{"formula": "triclinic PbCd2ZnSe4", "sg": "P1", "xc": "r2SCAN", "average volume per atom [Å³/atom]": 27.9}
{"formula": "Bi-IV", "sg": "Cmce", "case": "+3% uniaxial strain along [001]", "xc": "HSE06", "uniaxial stress (tension positive) [GPa]": 0.732}
{"formula": "tetragonal Li2MgSiS4", "sg": "I-4", "case": "-2% isotropic strain within the (001) plane", "xc": "HSE06", "(001) out-of-plane strain [%]": 2.470}
{"formula": "Ta3W13", "sg": "Amm2", "case": "+2% uniaxial strain along [010]", "xc": "r2SCAN", "cell length a [Å]": 6.352, "unit-cell parameter b [Å]": 9.214, "cell length c [Å]": 8.979, "mass per unit volume [g/cm3]": 18.53, "mean nearest-neighbor separation [Å]": 2.740, "minimum first-shell coordination distance d_min of W [Å]": 2.716}